Computed values

When rhombohedral Cd5Hg3S7Se (space group #160) (uniaxially strained by +3% along [0001]) is calculated with PBE, the energy relative to the unstrained structure is 4.754 meV per atom and the uniaxial tensile stress (negative in compression) is 1.936 GPa.
When tetragonal CoAgCuAl (space group #119) (+2% equibiaxial strain in (001), other strain components zero) is calculated with EAM (force field), the energy relative to the unstrained structure is 9.801 meV per atom and the average of the two in-plane principal stresses (tension taken as positive) is 5.293 GPa.
We ran GFN1-xTB (tight binding) on a free-standing 2D crystal of MoSSe (in-plane ε_xx = ε_yy = +2.4%) and found that its energy relative to the unstrained structure is 11.18 meV per atom and its average in-plane stress (tensile positive) is 2.254 N/m.
When wurtzite indium(III) phosphide ((0001) in-plane biaxial strain of +1%) is calculated with PET-OMAD-S+D3(BJ) (machine-learned potential), the energy relative to the unstrained structure is 2.058 meV per atom and the average of the two in-plane principal stresses (tension taken as positive) is 1.325 GPa.
We ran PET-MAD-S 1.6 (machine-learned potential) on tetragonal Mg2HgSeTe2 (space group #119) ((001) in-plane biaxial strain of +1.2%) and found that its energy relative to the unstrained structure is 0.982 meV per atom and its average of the two in-plane principal stresses (tension taken as positive) is 0.405 GPa.
When orthorhombic TlGaPAs (space group #25) (uniaxially strained by -1% along [001]) is calculated with PET-MAD-S 1.6 (machine-learned potential), the energy relative to the unstrained structure is 0.465 meV per atom and the uniaxial tensile stress (negative in compression) is -0.584 GPa.
We ran r²SCAN on silicon-III ((001) in-plane biaxial strain of +3%) and found that its energy relative to the unstrained structure is 21.69 meV per atom and its average of the two in-plane principal stresses (tension taken as positive) is 6.016 GPa.
When a free-standing 2D crystal of AlVSe4 (in-plane ε_xx = ε_yy = +0.75%) is calculated with PBE, the energy relative to the unstrained structure is 0.837 meV per atom and the average in-plane stress (tensile positive) is 0.585 N/m.
When gray tin (tin) (uniaxially strained by +1.5% along [111]) is calculated with GFN1-xTB (tight binding), the energy relative to the unstrained structure is 1.787 meV per atom and the uniaxial tensile stress (negative in compression) is 1.120 GPa.
When Hg2SeTe (space group R3m) (+2% biaxial strain in the (10-10) plane) is calculated with PBEsol, the energy relative to the unstrained structure is 4.651 meV per atom and the average of the two in-plane principal stresses (tension taken as positive) is 1.208 GPa.
We ran PET-MAD-S 1.6 (machine-learned potential) on orthorhombic molybdenum(VI) oxide (MoO3) (space group #33) ([001]–[010] shear strain: +0.75%) and found that its energy relative to the unstrained structure is 0.141 meV per atom and its τ_shear is 0.421 GPa.
When rhombohedral In3GaO6 (space group #146) (+2.4% equibiaxial strain in (0001), other strain components zero) is calculated with PBE (remark: doubtful), the energy relative to the unstrained structure is 17.35 meV per atom.
We ran PET-OMat-S (machine-learned potential) on tetragonal MnFeNi6 (space group #123) ((110) in-plane biaxial strain of -0.75%) and found that its energy relative to the unstrained structure is 1.451 meV per atom and its average of the two in-plane principal stresses (tension taken as positive) is -2.780 GPa.
We ran MACE-MPA-0 (machine-learned potential) on monoclinic Pb3Ti2SnO9 (space group #8) ((001) in-plane biaxial strain of +1.5%) and found that its energy relative to the unstrained structure is 3.223 meV per atom and its average of the two in-plane principal stresses (tension taken as positive) is 2.255 GPa.
When rhombohedral Ga7P3Sb4 (space group #160) (+2% uniaxial deformation along [0001], cell otherwise fixed) is calculated with PET-OMat-S (machine-learned potential), the energy relative to the unstrained structure is 3.416 meV per atom and the uniaxial tensile stress (negative in compression) is 2.094 GPa.
When rhombohedral GaAlO3 (space group #161) (uniaxially strained by -2% along [0001]) is calculated with SevenNet-l3i5 (machine-learned potential), the energy relative to the unstrained structure is 3.872 meV per atom and the uniaxial tensile stress (negative in compression) is -6.574 GPa.